DFT results

With MACE-MPA-0 (machine-learned potential), we obtain for ZnTa2N4 (Fd-3m) a polycrystalline shear modulus in the Voigt-Reuss-Hill approximation of 94.12 GPa, a Young's modulus (Voigt–Reuss–Hill average) of 241.3 GPa, an elastic stiffness coefficient c$_{11}$ of 269.4 GPa, an elastic stiffness coefficient c$_{12}$ of 141.7 GPa, an elastic stiffness coefficient c$_{44}$ of 122.1 GPa and a polycrystalline Poisson's ratio ν (Hill average) of 0.282. Calculations on AgCa$_{2}$SrN (P4/mmm, tetragonal) with PET-OMAD-S (machine-learned potential) yield a polycrystalline shear modulus in the Voigt-Reuss-Hill approximation of 26.87 GPa, a Young's modulus (Voigt–Reuss–Hill average) of 67.44 GPa, an elastic stiffness coefficient c$_{11}$ of 91.68 GPa, an elastic stiffness coefficient c$_{12}$ of 28.82 GPa, an elastic stiffness coefficient c$_{13}$ of 22.14 GPa and an elastic stiffness coefficient c$_{33}$ of 84.10 GPa. Calculations on Cu$_{2}$PbSrAs$_{2}$ (P-3m1, trigonal) with HSE12 yield a polycrystalline shear modulus in the Voigt-Reuss-Hill approximation of 38.14 GPa, a Young's modulus (Voigt–Reuss–Hill average) of 95.51 GPa, an elastic stiffness coefficient c$_{11}$ of 133.5 GPa, an elastic stiffness coefficient c$_{12}$ of 40.89 GPa, an elastic stiffness coefficient c$_{13}$ of 39.24 GPa and an elastic stiffness coefficient c$_{33}$ of 85.26 GPa. With MACE-MPA-0 (machine-learned potential), we obtain for RhPdTi$_{2}$La (I4mm, tetragonal) a polycrystalline shear modulus in the Voigt-Reuss-Hill approximation of 21.11 GPa, a Young's modulus (Voigt–Reuss–Hill average) of 59.32 GPa, an elastic stiffness coefficient c$_{11}$ of 131.2 GPa, an elastic stiffness coefficient c$_{12}$ of 80.77 GPa, an elastic stiffness coefficient c$_{13}$ of 95.14 GPa and an elastic stiffness coefficient c$_{33}$ of 138.2 GPa. Calculations on AlIrMo$_{3}$Ti$_{3}$ (R3, rhombohedral) with PET-MAD-S 1.6 (machine-learned potential) yield a polycrystalline shear modulus in the Voigt-Reuss-Hill approximation of 85.32 GPa, a Young's modulus (Voigt–Reuss–Hill average) of 220.8 GPa, an elastic stiffness coefficient c$_{11}$ of 287.9 GPa, an elastic stiffness coefficient c$_{12}$ of 116.0 GPa, an elastic stiffness coefficient c$_{13}$ of 133.2 GPa and an elastic stiffness coefficient c$_{33}$ of 267.5 GPa. With rVV10, we obtain for CuTlS (P4/nmm, tetragonal) a polycrystalline shear modulus in the Voigt-Reuss-Hill approximation of 8.92 GPa, a Young's modulus (Voigt–Reuss–Hill average) of 24.66 GPa, an elastic stiffness coefficient c$_{11}$ of 62.33 GPa, an elastic stiffness coefficient c$_{12}$ of 18.66 GPa, an elastic stiffness coefficient c$_{13}$ of 31.09 GPa and an elastic stiffness coefficient c$_{33}$ of 36.15 GPa. With MACE-MPA-0 (machine-learned potential), we obtain for OsMnSi$_{4}$ (P4/mmm, tetragonal) a polycrystalline shear modulus in the Voigt-Reuss-Hill approximation of 112.0 GPa, a Young's modulus (Voigt–Reuss–Hill average) of 283.2 GPa, an elastic stiffness coefficient c$_{11}$ of 347.3 GPa, an elastic stiffness coefficient c$_{12}$ of 111.0 GPa, an elastic stiffness coefficient c$_{13}$ of 123.7 GPa and an elastic stiffness coefficient c$_{33}$ of 393.6 GPa. With MACE-MPA-0 (machine-learned potential), we obtain for Hg$_{4}$BeS$_{4}$Se (R3m, rhombohedral) a polycrystalline shear modulus in the Voigt-Reuss-Hill approximation of 11.43 GPa, a Young's modulus (Voigt–Reuss–Hill average) of 31.97 GPa, an elastic stiffness coefficient c$_{11}$ of 58.70 GPa, an elastic stiffness coefficient c$_{12}$ of 45.31 GPa, an elastic stiffness coefficient c$_{13}$ of 41.29 GPa and an elastic stiffness coefficient c$_{33}$ of 109.9 GPa. Calculations on Bi2GeSb2Te7 (P-3m1) with rVV10 yield a polycrystalline shear modulus in the Voigt-Reuss-Hill approximation of 21.77 GPa, a Young's modulus (Voigt–Reuss–Hill average) of 54.21 GPa, an elastic stiffness coefficient c$_{11}$ of 72.37 GPa, an elastic stiffness coefficient c$_{12}$ of 18.14 GPa and an elastic stiffness coefficient c$_{13}$ of 24.39 GPa. With PET-OMat-S (machine-learned potential), we obtain for Mo$_{3}$VTa$_{2}$ (P4/mmm, tetragonal) a polycrystalline shear modulus in the Voigt-Reuss-Hill approximation of 51.32 GPa, a Young's modulus (Voigt–Reuss–Hill average) of 142.8 GPa, an elastic stiffness coefficient c$_{11}$ of 336.9 GPa, an elastic stiffness coefficient c$_{12}$ of 159.5 GPa, an elastic stiffness coefficient c$_{13}$ of 159.4 GPa and an elastic stiffness coefficient c$_{33}$ of 337.5 GPa. With PET-OMAD-S (machine-learned potential), we obtain for GaAu$_{2}$Sb (R-3m, rhombohedral) (remark: doubtful: it relaxed to a cell whose proportions differ from the given one's by over 8%) a polycrystalline shear modulus in the Voigt-Reuss-Hill approximation of 22.22 GPa, a Young's modulus (Voigt–Reuss–Hill average) of 62.13 GPa, an elastic stiffness coefficient c$_{11}$ of 149.4 GPa, an elastic stiffness coefficient c$_{12}$ of 88.92 GPa, an elastic stiffness coefficient c$_{13}$ of 89.43 GPa and an elastic stiffness coefficient c$_{33}$ of 104.0 GPa. Calculations on SrMgNI (P-3m1) with PBEsol yield a polycrystalline shear modulus in the Voigt-Reuss-Hill approximation of 28.11 GPa, a Young's modulus (Voigt–Reuss–Hill average) of 72.33 GPa, an elastic stiffness coefficient c$_{11}$ of 107.4 GPa, an elastic stiffness coefficient c$_{12}$ of 42.52 GPa and an elastic stiffness coefficient c$_{13}$ of 25.34 GPa.